DFT results

C<sub>10</sub>H<sub>8</sub>N<sub>6</sub> [P2<sub>1</sub>/c, no. 14], +2.25% shear strain between [100] and [010]; SCAN0; theoretical bandgap: 4.8 eV
HfAu<sub>4</sub>Cd [C2/m, no. 12]; HISS; theoretical bandgap: 0.0 eV